First-principles data

According to PBE, the (0 1 0) facet of GeSi4C [Imm2] (t_film = 3.6 Å) has a D(E) averaged from about 0.2 eV below to about 0.2 eV above E_F of 0.366 states/eV per atom.
At the PBE level, CoCuSi4 [R-3m] shows a D(E) averaged from about 0.2 eV below to about 0.2 eV above E_F of 0.276 states/eV per atom.
At the LDA level, a (010)-oriented slab of TiSi2 (roughly 8 Å in thickness, outermost Si sites occupied by Ge) shows a D(E) averaged from about 0.2 eV below to about 0.2 eV above E_F of 0.575 states/eV per atom.
At the PBE level, the (1 0 0) facet of Nb2CN [Imm2] (t_film = 6.0 Å) shows a D(E) averaged from about 0.2 eV below to about 0.2 eV above E_F of 0.693 states/eV per atom.
According to RPBE, the (0001) facet of hcp Na (t_film = 9.3 Å) has a D(E) averaged from about 0.2 eV below to about 0.2 eV above E_F of 0.495 states/eV per atom.
At the LDA level, the (1 0 0) facet of ordered Ta0.5Nb0.5N [Imm2] (t_film = 8.8 Å) shows a D(E) averaged from about 0.2 eV below to about 0.2 eV above E_F of 0.535 states/eV per atom.
At the PBE+rVV10L level, the (1 1 0) facet of SrPdCdGa2 [P4/nmm] (t_film = 8.8 Å) (remark: doubtful) shows a D(E) averaged from about 0.2 eV below to about 0.2 eV above E_F of 0.451 states/eV per atom.
According to rev-vdW-DF2, CoMoS2Se2 [Cm] has a D(E) averaged from about 0.2 eV below to about 0.2 eV above E_F of 0.680 states/eV per atom.
At the LDA level, the (0 1 0) facet of Mo2C [Pbcn] (t_film = 12.1 Å) shows a D(E) averaged from about 0.2 eV below to about 0.2 eV above E_F of 0.626 states/eV per atom.
At the PBE level, a (010) film of TiSi (about 12 Å thick) shows a D(E) averaged from about 0.2 eV below to about 0.2 eV above E_F of 0.691 states/eV per atom.
According to PBEsol, a (10-10)-oriented slab of VP (roughly 8 Å in thickness, outermost P sites occupied by As) has a D(E) averaged from about 0.2 eV below to about 0.2 eV above E_F of 0.930 states/eV per atom, an electron spin polarization in an energy window around E_F of -5.02 % and a largest single-site spin moment (m_max) of 0.437 μB.
According to PBE, the (0 0 1) facet of orthorhombic PdSi (t_film = 12.2 Å) has a D(E) averaged from about 0.2 eV below to about 0.2 eV above E_F of 0.403 states/eV per atom.